Cd4KRbCs2P4 (C2/m)
functional: HSE06 hybrid DFT
energy of mixing ΔE_mix (reference states: CsKCd2P2 and CsRbCd2P2, both in space group P-3m1): 1.883 meV atom⁻¹